Calculated properties

With DFT (r2SCAN), we obtain for Ta₄NbVN₆ (P-6) (at 5 GPa) a DOS near E_F (about ±0.4 eV) of 0.160 states/eV per atom.